α-cristobalite SiO<sub>2</sub>(101) with 4.9 Si-H groups per nm², O atom (in HO2; bonded to H and O; donating an H bond to O) of reacted O3 (split into OH (with H from the slab, on Si) and HO2 (with H from the slab, on Si)), coverage 0.61 per nm² | r2SCAN on r2SCAN+rVV10 geometries (remark: other products may be lower) | Bader atomic charge q(O) in the electronic ground state: -0.74 e
hydroxylated monoclinic HfO<sub>2</sub>(-111) surface with terminal and bridging OH densities of 2.3 and 2.3 nm⁻², respectively, reaction O-Ta(NMe2)4* + H2O → O-Ta(NMe2)3(OH)* + HNMe2 (co-reactant's ligand exchange; following O-H* + Ta(NMe2)5 → O-Ta(NMe2)4* + HNMe2; the grafted Ta is bonded to one O and one OH of the surface), 1.31 nm² cell | transition-state theory on ωB97M-V//r2SCAN+rVV10 (remark: r2SCAN+rVV10 missed its lab check on barriers; a barrierless path may exist; the barrier may be largely the molecule's release from another site) | log10 of the gas-surface reaction rate in s⁻¹ per free site at a reactant gas pressure of 1 Torr and 200 °C: -0.6 | log10 of the gas-surface reaction rate in s⁻¹ per free site at a reactant gas pressure of 1 Torr and 300 °C: -0.1 | log10 of the gas-surface reaction rate in s⁻¹ per free site at a reactant gas pressure of 1 Torr and 400 °C: 0.2 | log10 k (s⁻¹) for barrier crossing from the adsorbed state, 100 °C: -3.4 | log10 k (s⁻¹) for barrier crossing from the adsorbed state, 200 °C: 0.2 | log10 k (s⁻¹) for barrier crossing from the adsorbed state, 300 °C: 2.5